transfer of the cyclic ligand from Mo(cyclo[CCHCHCHCH])* to the Si-terminated Mo5Si3(110) surface, leaving a bare Mo adatom
functional: harmonic transition-state theory on RPBE//rev-vdW-DF2
remark: a much lower path may exist; DFT didn't follow the whole path
log10 of the forward rate constant in s⁻¹ (200 °C): -16.2
log10 of the forward rate constant in s⁻¹ (300 °C): -11.1
log10 of the forward rate constant in s⁻¹ (400 °C): -7.5
log10 of the backward rate constant in s⁻¹ (300 °C, per site at unit coverages): 1.4

gas-phase protolysis Pt(CH3O)(CH3)2Cp + CH3OH → Pt(CH3O)2(CH3)Cp + CH4
functional: PW6B95-D3(BJ)//ωB97X-D3(BJ)
remark: the same calculation in ωB97M-V missed its lab check on transition metals' reaction enthalpies
reaction enthalpy at 298 K: 26.8 kJ/mol

a single H adatom on Pt(100)
functional: transition-state theory on PBEsol with r2SCAN+rVV10's prefactor
remark: the same calculation in r2SCAN+rVV10 missed its lab check on barriers
rate per path of hopping in the easiest direction (25 °C): 2.2e+09 s⁻¹
rate per path of hopping in the easiest direction (100 °C): 1.5e+10 s⁻¹
rate per path of hopping in the easiest direction (250 °C): 1.3e+11 s⁻¹
rate per path of hopping in the easiest direction (400 °C): 4.6e+11 s⁻¹

gaseous tBuCOOH, name: pivalic acid
functional: binary-encounter-Bethe (BEB) theory on G0W0 levels//ωB97X-D3(BJ)
remark: not checked against measurements
total electron-impact ionization cross section at 100 eV: 16.2 Å²
total electron-impact ionization cross section at 200 eV: 13.2 Å²
total electron-impact ionization cross section at 500 eV: 7.90 Å²
total electron-impact ionization cross section at 1000 eV: 4.83 Å²

aqueous cleavage of the Si-O bond of Si(OSiH3)2(O⁻)-OSiH3 (a cluster model of SiO2 in an alkali) by H3PO4, 3 extra explicit H2O, [etchant] = 1 M, associative pathway
functional: LC-ωPBE-D3(BJ)/SMD//B3LYP-D4
remark: this method missed its lab check; the change with temperature is unreliable
log10 of the Eyring rate per bond in s⁻¹ (80 °C, 1 mol/L of etchant): 4.4
log10 of the Eyring rate per bond in s⁻¹ (160 °C, 1 mol/L of etchant): 5.8

β-Si3N4(0001) with 6.0 NH2 and 6.0 NH per nm², Mo atom (in a molecule with no bond to the surface; bonded to 4 N) of intact adsorbed Mo(NtBu)2(NMe2)2, coverage 0.67 per nm²
functional: PBEsol ΔSCF on r2SCAN+rVV10 geometries
remark: not checked against measurements; less sure for a transition metal in a compound
core-level Mo 3d5/2 binding-energy shift (relative to Mo bonded to 4 N in gaseous Mo(NtBu)2(NMe2)2): -0.52 eV

intermediate in the aqueous oxidation of the Si-Si bond of SiHF-Si on an edge of a ten-atom cage cut from silicon and capped with H, as on a (100) face (a cluster model of silicon) by H2SO5, 3 further explicit waters, etchant at 1 mol/L, its parts already together, multistep oxidation; at this point: adduct
functional: ωB97M-V/SMD//B3LYP-D4
Si-Si Wiberg bond order (bond to the leaving group): 0.94
intrinsic atomic orbital charge on the central Si: 0.78 e
intrinsic atomic orbital charge on the leaving Si: 0.01 e
Si-O Wiberg bond order (new bond): 0.48

wurtzite gallium mononitride [P6_3mc], Be–As defect pair (Be_Ga–As_N), charge 0, spin 1/2, about Cs symmetry, nucleus: Ga with 4 N at 1.94 to 1.95 Å, 4.77 Å from the atom with the most spin, mean of 2 alike
functional: r2SCAN on HSE06 geometries
remark: the isotropic part lacks core polarization; in a test radical the isotropic part was over 25% off the all-electron value
isotropic ⁶⁹Ga hyperfine coupling a: 27.5 MHz
axial ⁶⁹Ga hyperfine coupling b (A∥ = a + 2b): 5.47 MHz